{"compound": "ZrO₂", "space_group": "No. 29", "system": "point defect Si(Zr)", "method": "r2SCAN with HSE06 band edges", "remark": "a charge may not be stable; the host's gap may be too narrow", "transition level ε(-1/-2) measured from the VBM [eV]": 4.93, "transition level ε(-1/-2) measured down from the CBM [eV]": 0.57}
{"compound": "GaN", "system": "point defect Clᵢ", "method": "DD-RSH-CAM", "remark": "a lower state may be missing; this method missed its lab check", "transition level ε(+1/-1) measured from the VBM [eV]": 3.01, "transition level ε(+1/-1) measured down from the CBM [eV]": 0.62}
{"compound": "a vacancy of Sn in free-standing monolayer 1T-SnSe2", "method": "r2SCAN+rVV10", "remark": "the same atoms are lower as another defect; such values missed their lab check", "transition level ε(+2/+1) measured from the VBM [eV]": 0.25, "transition level ε(+2/+1) measured down from the CBM [eV]": 0.85, "ε(+2/+1) − E_vac [eV]": -6.08, "transition level ε(+1/0) measured from the VBM [eV]": 0.13, "transition level ε(+1/0) measured down from the CBM [eV]": 0.97, "ε(+1/0) − E_vac [eV]": -6.20}
{"compound": "A-type La₂O₃", "system": "point defect V(La), spin magnetic moments of 1 and 0 μB in charge states 0 and -1, respectively, metastable in charge state 0", "method": "HSE06", "remark": "the same atoms are lower as another defect; the host itself traps this carrier about as well", "transition level ε(0/-1) measured from the VBM [eV]": 0.67, "transition level ε(0/-1) measured down from the CBM [eV]": 4.57}
{"compound": "α-SnO", "space_group": "P4/nmm", "system": "W on Sn's site", "method": "r2SCAN+rVV10 with HSE06 band edges + a hydrogenic model with r2SCAN's band mass", "remark": "an unsure finite-size correction; spin-orbit coupling matters here, and is left out; less sure for a partly filled d or f shell; this method missed its lab check", "transition level ε(+2/+1) measured from the VBM [eV]": 0.23, "transition level ε(+2/+1) measured down from the CBM [eV]": 0.04, "transition level ε(+1/0) measured from the VBM [eV]": 0.26, "transition level ε(+1/0) measured down from the CBM [eV]": 0.01}
{"compound": "2H-MoS2", "space_group": "P63/mmc", "system": "interstitial Al", "method": "HSE06", "remark": "a charge may not be stable; a lower state may be missing; this method missed its lab check", "transition level ε(+3/+2) measured from the VBM [eV]": 0.14, "transition level ε(+3/+2) measured down from the CBM [eV]": 1.31}
{"compound": "Os-for-Mo substitution in a freestanding 2H-phase MoSe₂ monolayer", "method": "HSE06", "remark": "such values missed their lab check", "transition level ε(+1/0) measured from the VBM [eV]": 0.80, "transition level ε(+1/0) measured down from the CBM [eV]": 1.18, "ε(+1/0) − E_vac [eV]": -4.93, "transition level ε(0/-1) measured from the VBM [eV]": 1.86, "transition level ε(0/-1) measured down from the CBM [eV]": 0.12, "ε(0/-1) − E_vac [eV]": -3.87}
{"compound": "substitutional N at the O site in a-InGaZnO with In:Ga:Zn = 2:1:1", "system": "O site, d(O–Zn) = 1.91, 1.95 Å and d(O–In) = 2.18, 2.28 Å in the pristine structure", "method": "r2SCAN", "remark": "a learned potential made the glass; not checked against measurements, and a related check on crystals missed; one site in one model", "transition level ε(+1/-1) measured from the VBM [eV]": 0.68}
{"compound": "ScAl₇N₈", "space_group": "No. 8", "system": "point defect W(Al), ordered compound, not a random alloy, Wyckoff site 2a, 4 × N at d_avg = 1.91 Å", "method": "G₀W₀@r2SCAN + r2SCAN relaxation energies", "remark": "spin-orbit coupling matters here, and is left out; less sure for a partly filled d or f shell; an unsure finite-size correction; the host's gap may be too narrow; not converged with the cell's size; not checked against measurements", "transition level ε(+3/+2) measured from the VBM [eV]": 1.89}
{"compound": "Si", "system": "point defect Re(Si), most stable geometry for each charge state", "measured": "Si (Fd-3m): defect level below the conduction band 0.35 eV (single crystal, for Re, donor, DLTS)", "method": "DD-r2SCAN", "transition level ε(+1/0) measured from the VBM [eV]": 0.03, "pressure coefficient of ε(+1/0) − E_V [meV/GPa]": -9, "pressure coefficient of the (+1/0) transition level relative to the conduction band, as depth below the CBM [meV/GPa]": -8}
{"compound": "rutile TiO₂", "space_group": "No. 136", "system": "point defect Ag(Ti)", "method": "DD-RSH-CAM", "remark": "less sure for a partly filled d or f shell", "transition level ε(-1/-2) measured from the VBM [eV]": 1.46, "transition level ε(-1/-2) measured down from the CBM [eV]": 2.62, "transition level ε(-2/-3) measured from the VBM [eV]": 2.15, "transition level ε(-2/-3) measured down from the CBM [eV]": 1.92}
{"compound": "InGaZnO4", "space_group": "P2/m", "system": "N on O's site, with its cations ordered, on the O site with 2 Ga + 2 Zn neighbours at a mean 2.03 Å, net spin 2 μB at charge +1 and 1 μB at charge 0, in a metastable form at charge +1", "method": "HSE06", "remark": "one charge is never the lowest (negative U)", "transition level ε(+1/0) measured from the VBM [eV]": 0.31, "transition level ε(+1/0) measured down from the CBM [eV]": 2.71}